r2SCAN predicts that F_{i} diffusion in hexagonal Re in P63/mmc, No. 194 (F in 4-fold Re coordination at the rate-determining saddle point for three-dimensional diffusion) has a shortest F-Re distance of 2.00 Å, a distance of F from the nearest ideal Re site of 1.53 Å and a length of F's hop of 1.62 Å.